Ni5Pt7 in P2/m, neutral Ni vacancy (VNi) (next to 5 Ni and 7 Pt), 24-atom cell
functional: HSE06
remark: doubtful: the cells may be in different spin or electronic states, so their differences needn't come from the stated change
mean density of states in a window of roughly ±0.4 eV centred on EF: 0.439 states/eV per atom
electron spin polarization in an energy window around EF: -16.41 %
net μ_spin per cell: 13.68 Bohr magnetons
maximum spin magnetic moment on a single atom: 1.413 Bohr magnetons

Au2InAl3 in P-4m2, Mg substituting for In, 1 in 4
functional: r²SCAN
mean density of states in a window of roughly ±0.4 eV centred on EF: 0.295 states/eV per atom

eta-Fe5Si3, substitutional In on the Fe site (InFe) (15-fold site), 1 in 20
functional: HSE06
mean density of states in a window of roughly ±0.4 eV centred on EF: 0.237 states/eV per atom
electron spin polarization in an energy window around EF: -27.27 %
maximum spin magnetic moment on a single atom: 2.748 Bohr magnetons

Ga4InPt3La2 in C222
functional: rMS-RPBEl
mean density of states in a window of roughly ±0.4 eV centred on EF: 0.547 states/eV per atom

Hf5Ge3N in P63/mcm, neutral Ge vacancy (VGe), 36-atom cell
functional: HSE12
mean density of states in a window of roughly ±0.4 eV centred on EF: 0.322 states/eV per atom

NbMoN2 in Pmma, neutral N interstitial, 32-atom cell
functional: OFR2
mean density of states in a window of roughly ±0.4 eV centred on EF: 0.391 states/eV per atom

Al4FeSc2Si2 in I4/mmm
functional: HSE06
mean density of states in a window of roughly ±0.4 eV centred on EF: 0.322 states/eV per atom

GaZnMg6 in Fmmm, substitutional Sn on the Mg site (SnMg) (next to 2 Ga, 8 Mg and 2 Zn), 1 in 24
functional: optB88-vdW
mean density of states in a window of roughly ±0.4 eV centred on EF: 0.387 states/eV per atom

MgLaSn6 in P4/mmm
functional: r²SCAN
mean density of states in a window of roughly ±0.4 eV centred on EF: 0.418 states/eV per atom

CuNi8 in I4/mmm
functional: AM05
mean density of states in a window of roughly ±0.4 eV centred on EF: 1.545 states/eV per atom
electron spin polarization in an energy window around EF: -61.49 %
maximum spin magnetic moment on a single atom: 0.585 Bohr magnetons

NiPd3Se4 in P42/m, neutral Ni vacancy (VNi), 32-atom cell
functional: r²SCAN
remark: doubtful: the average over energy may be far from the value at the Fermi level itself, and can even change the other way
mean density of states in a window of roughly ±0.4 eV centred on EF: 0.437 states/eV per atom

Mo2NbTa4C7 in Cm, substitutional W on the Mo site (WMo) (site 1 of 2), 1 in 6
functional: PBEsol
mean density of states in a window of roughly ±0.4 eV centred on EF: 0.384 states/eV per atom

niobium monosulfide in P3m1, substitutional Sn on the Nb site (SnNb), 1 in 18
functional: HSE06
mean density of states in a window of roughly ±0.4 eV centred on EF: 0.504 states/eV per atom

Zn11RhLa in P-1, neutral Zn vacancy (VZn) (next to 2 Rh and 8 Zn), 26-atom cell
functional: PBEsol
mean density of states in a window of roughly ±0.4 eV centred on EF: 0.423 states/eV per atom

Sn3TaS2Se6 in P3m1, neutral S-on-Se antisite (SSe) (site 5 of 6), 36-atom cell
functional: rVV10
mean density of states in a window of roughly ±0.4 eV centred on EF: 0.263 states/eV per atom

ordered Ta1.5Nb0.5VC3 in P3m1, neutral C vacancy (Vac_C) (site 6 of 6), 48-atom cell
functional: HSE06
mean density of states in a window of roughly ±0.4 eV centred on EF: 0.293 states/eV per atom

Ga3PtRu2 in P4/mmm, substitutional Co on the Ru site (CoRu), 1 in 8
functional: r2SCAN+rVV10
mean density of states in a window of roughly ±0.4 eV centred on EF: 0.363 states/eV per atom

AlAu2Sc in Fm-3m, neutral Al vacancy (VAl), 32-atom cell
functional: PBEsol
mean density of states in a window of roughly ±0.4 eV centred on EF: 0.444 states/eV per atom

NiPtGe in P4/nmm
functional: HSE12s
mean density of states in a window of roughly ±0.4 eV centred on EF: 0.126 states/eV per atom

A15 Mo3Al in Pm-3n, Bi substituting for Mo, 4.17% Bi
functional: HSE06
mean density of states in a window of roughly ±0.4 eV centred on EF: 0.401 states/eV per atom

Al2Mo5Ti in R-3m, neutral Mo vacancy (VMo) (next to 4 Al, 9 Mo and 1 Ti), 32-atom cell
functional: r2SCAN+SOC
mean density of states in a window of roughly ±0.4 eV centred on EF: 0.774 states/eV per atom

ordered CaPd2Ge1.5Si0.5 in P-4m2
functional: HSE06
mean density of states in a window of roughly ±0.4 eV centred on EF: 0.358 states/eV per atom

TiNb2Ta2C5 in R3m, neutral Ta-on-Nb antisite (TaNb) (site 1 of 2), 40-atom cell
functional: PBEsol
mean density of states in a window of roughly ±0.4 eV centred on EF: 0.322 states/eV per atom

ThIr2Ge2 in P4/nmm
functional: r²SCAN
mean density of states in a window of roughly ±0.4 eV centred on EF: 0.470 states/eV per atom

RuSc6Te2 in P31m, substitutional I on the Te site (ITe), 1 in 6
functional: r²SCAN
mean density of states in a window of roughly ±0.4 eV centred on EF: 0.872 states/eV per atom

ordered Hf0.5Zr0.5Cr2 in F-43m, neutral Zr-on-Hf antisite (ZrHf), 24-atom cell
functional: r²SCAN
mean density of states in a window of roughly ±0.4 eV centred on EF: 0.737 states/eV per atom

ZnPdPtSc in I-4m2, neutral Sc vacancy (VSc), 32-atom cell
functional: PBEsol
mean density of states in a window of roughly ±0.4 eV centred on EF: 0.333 states/eV per atom

MoNb2Ta2P5 in P-6m2, substitutional Pb on the Ta site (PbTa), 1 in 6
functional: r2SCAN+SOC
mean density of states in a window of roughly ±0.4 eV centred on EF: 0.336 states/eV per atom

PdPt2LaSi2 in C2/m, substitutional Au on the Pt site (AuPt), 1 in 8
functional: HSE06
mean density of states in a window of roughly ±0.4 eV centred on EF: 0.358 states/eV per atom

MgBa3O in Pm-3m
functional: r²SCAN
mean density of states in a window of roughly ±0.4 eV centred on EF: 0.872 states/eV per atom
GH: 12.09 GPa
VRH Young's modulus: 31.77 GPa
C11: 35.72 GPa
C12: 24.77 GPa
C44: 20.40 GPa

Al4GaRhSc in P4/mmm
functional: r²SCAN
mean density of states in a window of roughly ±0.4 eV centred on EF: 0.266 states/eV per atom

VNi7 in P-6m2
functional: HSE06
mean density of states in a window of roughly ±0.4 eV centred on EF: 0.797 states/eV per atom